First-principles data

MgCd2HgS2Se2 [Pm] | PET-OMAD-S (machine-learned potential) | bulk modulus: 53 GPa
Sn$_2$GeSe$_6$ [R$\bar{3}$] | rVV10 | bulk modulus: 35 GPa
CuNiGaAl [P4mm] | SevenNet-l3i5 (machine-learned potential) (remark: doubtful: it relaxed to a cell whose proportions differ from the given one's by over 8%) | bulk modulus: 134 GPa
SrPt$_2$Cd$_3$ [P6/mmm] | DFT-r2SCAN | bulk modulus: 85 GPa
Nb2Mo2CN3 [P3m1] | DFT-PBEsol | bulk modulus: 351 GPa
Cd$_5$ZnS$_2$Te$_4$ [P3m1] | DFT-PBEsol | bulk modulus: 47 GPa
SrMgSe2 [R-3m] | PET-OMat-S (machine-learned potential) | bulk modulus: 49 GPa
Ba$_2$GeI$_6$ [R$\bar{3}$m] | optB88-vdW | bulk modulus: 18 GPa
Sr$_2$Pd$_3$ [Immm] | PET-OMat-S (machine-learned potential) | bulk modulus: 60 GPa
In2Al2PSb3 [P3m1] | PET-OMAD-S (machine-learned potential) | bulk modulus: 50 GPa
CaYPt$_2$ [P4/mmm] | DFT-PBEsol | bulk modulus: 90 GPa
Cs2TiBr4Cl2 [I4/mmm] | DFT-PBEsol | bulk modulus: 11 GPa